First-principles data

Crystal; Symmetry; Theory; Result
NpCuRbSe3; Cmcm, #63; r2SCAN+rVV10; formation energy -1.37 eV/atom
Hf2ZrRh3; P4/mmm; r²SCAN; "nearest neighbours (Hf–Rh) 2.72 Å; nearest neighbours (Zr–Rh) 2.97 Å"
Sn2Pt3PdLa2; P3m1, #156; r²SCAN; "nearest neighbours (Pt–Sn) 2.74 Å; nearest neighbours (Pd–Sn) 2.78 Å; nearest neighbours (La–Pt) 3.10 Å"
CsPtTeO6; P312; r²SCAN; volume 18.0 Å³/atom
C11H16O2; P2_1, #4; r2SCAN+rVV10 shifted to the HSE06 gap; "refractive index at 589 nm (along b) 1.65; refractive index at 589 nm (at 18° from c) 1.65; refractive index at 589 nm (at 17° from a) 1.68"
ScCm2TaO7; Imma, #74; r²SCAN; "quadrupole coupling size (Ta) 2197 MHz; highest NQR line (Ta) 466 MHz"
Zn8TaZr3; R3m, #160; r²SCAN; calculated band gap 0.00 eV
Fe3Rh3Si2; R3m; r²SCAN; "electrons per atom (filled shells, Fe 3d) 6.6; band centre from the Fermi level (filled shells, Fe 3d) -3.52 eV; electrons per atom (filled shells, Rh 4d) 8.4; band centre from the Fermi level (filled shells, Rh 4d) -3.83 eV; electrons per atom (filled shells, Si 3p) 3.0; band centre from the Fermi level (filled shells, Si 3p) -5.10 eV"